Computed values

F diffusion in fcc Al along the Σ3 (111) symmetric tilt grain boundary with tilt axis [1-10] by PBEsol (remark: the same calculation in r2SCAN missed its lab check) -> migration energy of the F–vacancy pair on Al sites along [1-10] 0.82 eV, migration energy of the F–vacancy pair on Al sites along [11-2] 0.82 eV, Em(F_i) along [1-10] 0.41 eV, Em(F_i) along [11-2] 0.41 eV